First-principles data

hybrid DFT (HSE06) gives a neutral Li vacancy (next to 4 Li and 4 Pd) in Li2PdSb (F-43m) (32-atom cell, from the pure elements) (remark: doubtful: it includes the strain energy of another functional's geometry) a formation energy of 1.64 eV.

DFT (r2SCAN) predicts that a neutral N vacancy (next to 3 Al and 1 In) in In2AlN3 (P63mc) (48-atom cell) has a mean outward relaxation of the nearest neighbours around the defect of 0.056 angstrom and a largest displacement of a host atom of 0.314 angstrom.

EAM (force field) gives PtNi$_2$Cu$_3$ (No. 166) a cell volume per atom of 11.5 A^3/atom.

Measurements on AlAs (F-43m) find an electron affinity of 3.5 eV (approximate value). DFT (r2SCAN) gives WZ AlAs (11-20) (10.0 Å thick film) an EA of 3.74 eV.

DFT-PBEsol gives a neutral vacant fluorine site (site 2 of 3) in Mn$_3$ZnF$_8$ (No. 21) (simulation box of 36 atoms) (remark: not the ground state) a net spin magnetic moment per cell of 44 μB and a highest spin magnetic moment among all atomic sites of 4.377 μB.

DFT (r2SCAN) predicts that a neutral vacant sulfur site (next to 2 Cd, 1 Mg and 1 Zn) in MgCdZnS$_3$ (No. 8) (relative to the pure elements, supercell of 36 atoms) has a formation energy of 3.28 eV.

AM05 gives manganese-site gallium in tetragonal perovskite KMnF$_3$ (No. 140) (1 out of 8) a net spin magnetic moment per cell of 4 μB and a highest spin magnetic moment among all atomic sites of 4.516 μB.

PET-OMat-S (machine-learned potential) gives MnFe$_5$Ni$_6$ (No. 12) a lowest zone-center optical phonon frequency (negative if imaginary) of 119.2 1/cm.